Calculated properties

Q: What does ωB97M-V/SMD//B3LYP-D4 give for the cleavage of the In–N bond by H₃PO₄ in water for the In(OH)₂(H₂O)-NH₂ cluster model of InN (3 further explicit waters, etchant at 1 mol/L, a path on which the metal first binds the new group) (remark: this method missed its lab check; includes the metal's uptake of water; the metal may hold too few waters)?
A: The electronic energy of the first intermediate (bond intact, new non-water ligand on the metal) relative to the separated reactants is -162.2 kJ/mol, the electronic energy of transition state 2, where the indium–oxygen bond forms, relative to infinitely separated reactants is -139.6 kJ/mol, the ΔEel of INT2 vs. separated reactants (scissile bond intact, new non-aqua ligand on the metal) is -150.1 kJ/mol and the E_elec(TS3, In–N cleavage) − ΣE_elec(isolated reactants) is -95.6 kJ/mol.